Calculated properties

Task: estimate the r2SCAN result for a free-standing 0.96 nm diameter [110] nanowire of ruthenium monosilicide in Pm-3m (24 atoms per repeat, as Ru12Si12).
Answer: proportion of bulk bonds up to 3.03 Å long missing from the unrelaxed as-cut structure 27 % and ratio of undercoordinated to total atoms Nuc/N_tot for the ideal bulk truncation 75 %

Q: What does r2SCAN give for a free-standing 1.57 nm diameter [110] nanowire of tantalum monophosphide in I41md (58 atoms per repeat, as Ta29P29)?
A: The proportion of bulk bonds up to 3.03 Å long missing from the unrelaxed as-cut structure is 14 % and the ratio of undercoordinated to total atoms Nuc/N_tot for the ideal bulk truncation is 45 %.

Q: What does r2SCAN give for a free-standing 2.04 nm diameter [100] nanowire of WSi2 in I4/mmm (78 atoms per repeat, as W26Si52)?
A: The proportion of bulk bonds up to 3.13 Å long missing from the unrelaxed as-cut structure is 13 % and the ratio of undercoordinated to total atoms Nuc/N_tot for the ideal bulk truncation is 37 %.

Task: estimate the r2SCAN result for a free-standing 0.79 nm diameter [0001] nanowire of Ti in P63/mmc (13 atoms per repeat).
Answer: proportion of bulk bonds up to 3.45 Å long missing from the unrelaxed as-cut structure 35 % and ratio of undercoordinated to total atoms Nuc/N_tot for the ideal bulk truncation 92 %

Q: What does PBEsol give for a free-standing 0.48 nm diameter [100] nanowire of Ni in Fm-3m (6 atoms per repeat)?
A: The proportion of bulk bonds up to 2.94 Å long missing from the unrelaxed as-cut structure is 50 % and the ratio of undercoordinated to total atoms Nuc/N_tot for the ideal bulk truncation is 100 %.